Calculated properties

MACE-MPA-0 (machine-learned potential) gives RhMnTiGe (space group F-43m, no. 216) (ε<sub>biax</sub> = +0.8% in the (001) plane) a lowest optical-branch frequency at the BZ center (negative for an imaginary mode) of 183.9 cm^-1. r²SCAN gives Co<sub>2</sub>Ba<sub>2</sub>OSe<sub>2</sub>F<sub>2</sub> (space group I4/mmm, no. 139) a lowest optical-branch frequency at the BZ center (negative for an imaginary mode) of 75.61 cm^-1. HSE06 gives InZnAgPd (space group F-43m, no. 216) a lowest optical-branch frequency at the BZ center (negative for an imaginary mode) of 97.21 cm^-1. PBEsol gives Al<sub>4</sub>Se<sub>3</sub>S<sub>2</sub> (space group C2/m, no. 12) (lattice fixed to that of In<sub>4</sub>Se<sub>3</sub>S<sub>2</sub>) a lowest optical-branch frequency at the BZ center (negative for an imaginary mode) of -46.51 cm^-1.